First-principles data

Q: What does RPBE//rev-vdW-DF2 give for RhCl(PF3)2* dissociation into RhCl(PF3)* and PF3* on H-precovered Rh(111) (12.7 H/nm²) (surface cell area 1.57 nm²) (remark: the barrier may be too high, as the path starts above the reactants' lowest state)?
A: The activation energy from the adsorbed reactant is 0.87 eV, the transition-state energy relative to the gas-phase reactant is -0.30 eV and the ΔΔE_TS (covered − clean, each vs. gas phase) is 1.10 eV.

Task: estimate the rev-vdW-DF2 result for AlCl3* → AlCl2* + Cl* on Ir(111) precovered with 4.8 AlCl/nm² (surface cell area 1.03 nm²) (remark: this method missed its lab check on clean surfaces' barriers; an adsorbed state may be short-lived).
Answer: activation energy from the adsorbed reactant 0.34 eV